At the r2SCAN level, the (110) surface of half-Heusler ScAuSn in F-43m (ending in ScAuSn over ScAuSn) shows an azimuthally averaged tensile surface stress of 1.3 N/m. According to r2SCAN+rVV10, the (10-10) face of hexagonal La5Bi3 in P6_3/mcm, hexagonal (Bi-terminated, with La beneath) has an azimuthally averaged tensile surface stress of 1.2 N/m. According to r2SCAN, the (010) face of monoclinic Mn3Pd7 in C2/m, monoclinic (Mn3Pd7-terminated, with Mn3Pd7 beneath) has an azimuthally averaged tensile surface stress of 1.8 N/m. According to r2SCAN, the (010) face of orthorhombic Sr2Rh4PtB4 in Fmmm, orthorhombic (terminated by half a plane of Sr2Pt, with 2 B beneath) has an azimuthally averaged tensile surface stress of 1.9 N/m. At the r2SCAN level, the (112) face of tetragonal Rh2TiAl in I4/mmm, tetragonal (Rh2TiAl-terminated, with Rh2TiAl beneath) shows an azimuthally averaged tensile surface stress of 2.3 N/m. At the r2SCAN level, the (10-11) face of L11 PtAg in R-3m, rhombohedral (terminated by half a plane of Pt, with Ag beneath) shows an azimuthally averaged tensile surface stress of 1.6 N/m. At the r2SCAN level, the (10-10) surface of Ce5AgSn3 in P63/mcm (ending in Sn over Ce) shows an azimuthally averaged tensile surface stress of 0.6 N/m. According to r2SCAN, the (010) face of orthorhombic Na2LiGaAs2 in Cmce, orthorhombic (Na-terminated, with As beneath) has an azimuthally averaged tensile surface stress of 0.5 N/m.